Ba6Ga5N in R-3c by DFT (PBEsol) → formation energy from the elements -0.5 eV/atom